When tetragonal Sr₂TeF₂ (space group #139) is calculated with G₀W₀@HSE06, the min. E_g^dir (G0W0, HSE06 start) is 4.64 eV and the minimum direct gap minus fundamental gap (G0W0 on HSE06) is 0.42 eV. When Sr4CoNbO8 (space group Cmmm) is calculated with G₀W₀@HSE06, the min. E_g^dir (G0W0, HSE06 start) is 4.12 eV and the minimum direct gap minus fundamental gap (G0W0 on HSE06) is 0.03 eV. In experiments on Ca5Al2Sb6 (Pbam), the band gap is 0.5 eV. When orthorhombic Ca₅Al₂Sb₆ (space group #55) is calculated with G₀W₀@HSE06, the min. E_g^dir (G0W0, HSE06 start) is 0.90 eV and the minimum direct gap minus fundamental gap (G0W0 on HSE06) is 0.00 eV. We ran G₀W₀@HSE06 on tetragonal AgCd₂AlTe₄ (space group #121) and found that its min. E_g^dir (G0W0, HSE06 start) is 2.18 eV and its minimum direct gap minus fundamental gap (G0W0 on HSE06) is 0.00 eV.